First-principles data

crystal; space group; theory; density of states within about 0.2 eV of the Fermi energy [states/eV per atom]
Hf2ZrVN4; R3m; vdW-DF-cx; 0.468